Mg2LaInSi [I4mm]; PET-MAD-S 1.6 (machine-learned potential); volume: 24 Å³/atom
tetragonal AlGeTaO₆ [P4₂nm, no. 102]; OFR2; volume: 10 Å³/atom
C11b AlCr$_2$, pressure: 2 GPa; hybrid DFT (HSE06); volume: 12 Å³/atom
Li2BaAsP [I4mm]; SCAN+rVV10; volume: 21 Å³/atom